First-principles data

Compound & Case & Theory & Remark & Net s spin on the atom (in its PAW sphere) [electrons] & Net p spin on the atom (in its PAW sphere) [electrons] & Net d spin on the atom (in its PAW sphere) [electrons] \\
\hline
amorphous InGaZnO4 of low density (5.24 g/cm³) & Zn atom (neighbours O at 1.86, 1.91, 2.02 and 2.24 Å; nearest metal Zn at 2.73 Å; 2.26 Å from the defect) at an O vacancy (charge +1; the missing O was bonded to 2 In and 2 Zn; nearest metals In at 1.8 Å, In at 2.1 Å, Zn at 2.2 Å, Zn at 2.3 Å and Ga at 3.4 Å) & r2SCAN & a learned potential made the glass; this form is never the stable one in HSE06 & -0.002 & 0.001 & 0.011 \\